{"compound": "Ag2 Ge1 Hg1 S1 Te3", "space_group": "No. 1", "method": "DFT (LDA)", "remark": "doubtful: it includes the strain energy of another functional's geometry", "Ag₂HgGeTe₄–Ag₂HgGeS₄ mixing energy (I4̄ endmembers as reference) [meV per atom]": 18.07}